First-principles data

1. gas-phase RuCl⁺ production via e⁻ + RuCl(OH) → RuCl⁺ + OH + 2e⁻: B2GP-PLYP-D3(BJ)//ωB97X-D3(BJ) (remark: not checked against measurements) Eth (thermochemical, 0 K) 11.95 eV
2. dissociative attachment process e + GaCl₂(NC₄H₈) → Cl + GaCl(NC₄H₈)⁻ in the gas phase, ligand: pyrrolidino: B2GP-PLYP-D3(BJ)//ωB97X-D3(BJ) (remark: not checked against measurements) Eth (thermochemical, 0 K) 2.01 eV
3. the gas-phase ion-pair formation e⁻ + C2F5CN → CF2CF2CN⁺ + F⁻ + e⁻, parent molecule: pentafluoropropionitrile: ωB97M-V//ωB97X-D3(BJ) (remark: not checked against measurements) Eth (thermochemical, 0 K) 11.33 eV
4. the gas-phase dissociative ionization e⁻ + Si(O)H2 → SiH2 + O⁺ + 2 e⁻: B2GP-PLYP-D3(BJ)//ωB97X-D3(BJ) (remark: not checked against measurements) Eth (thermochemical, 0 K) 19.95 eV